According to DFT (r2SCAN), Li3Al2P3O12 [C2, no. 5] has a signed distance to the hull of all other phases (positive above) of 65 meV per atom and a cohesive energy Ec of 5.49 eV atom⁻¹.
At the r2SCAN+D4 level, Si4H9Cl5 [P1, no. 1] shows a ΔHf of -0.4 eV atom⁻¹.